Simulation summary

r2SCAN+rVV10 run on Pt3S2Se2Te2 (Cm), neutral V_Te defect (site 2 of 2), simulation box of 36 atoms finished: D(E) averaged from about 0.4 eV below to about 0.4 eV above EF = 0.279 states/eV per atom
HSE06 run on Ca5Zn2Sb (Fmmm), neutral Zn vacancy (site 1 of 2), 32-atom cell finished: D(E) averaged from about 0.4 eV below to about 0.4 eV above EF = 0.685 states/eV per atom
HSE06 run on CaPtGa (P-6m2), neutral Ga_Ca defect, simulation box of 36 atoms finished: D(E) averaged from about 0.4 eV below to about 0.4 eV above EF = 0.430 states/eV per atom
MS-B86bl run on Hf3Mn2Pd (P4/mmm), (101) surface plane, film 9.0 angstroms in thickness finished: D(E) averaged from about 0.2 eV below to about 0.2 eV above EF = 0.664 states/eV per atom, spin polarization ratio near the Fermi energy = -9.33 %, maximum site-projected spin moment = 4.128 μ_B
r2SCAN run on CsVCl6 (F-43m), (110) surface plane, film 10.6 angstroms in thickness finished: surface energy γ = 0.06 J m⁻²
HSE06 run on Mg2Ga4SnGeN8 (Amm2) finished: median ħω of optical transitions = 8.671 eV, MgGa2SnN4–MgGa2GeN4 mixing energy (Pmm2 endmembers as reference) = 5.078 meV per atom
PBEsol run on Pb4Se3Te (I4/mmm), neutral H interstitial, 40-atom cell finished: computed highest occupied to lowest unoccupied eigenvalue gap = 0.000 eV
LDA run on HfWO4, (100) film, about 10 Å thick ({110} on the underlying tetragonal axes), with Se for the outermost O finished: vacuum work function = 5.41 eV
r2SCAN run on Zr5TaZn4 (P4/mmm), neutral Ta_Zn defect (next to 6 Zn and 8 Zr), 40-atom host supercell, chemical potentials taken from the elemental phases finished: formation energy E_f = 1.00 eV
HSE06 run on InSb2O4Cl (P4/mmm) finished: absorption edge at α = 10 μm⁻¹ = 4.127 eV, 589 nm reflectivity = 16.56 %, refractive index n (λ = 589 nm) = 2.372, optical constant k at λ = 589 nm = 0.000, refractive index n (λ = 193 nm) = 2.896, optical constant k at λ = 193 nm = 1.666
PET-OMat-S (machine-learned potential) run on Hf4Co7Ge6 (Im-3m), Sb_Co defect (6-fold site), 1/14 substitution finished: energy of substitution = 3.86 eV
vdW-DF2 run on ordered Sn0.6Ge0.2Si0.2 (Cm), neutral V_Sn defect (site 3 of 6), 30-atom host supercell, chemical potentials taken from the elemental phases (remark: doubtful) finished: formation energy E_f = 1.62 eV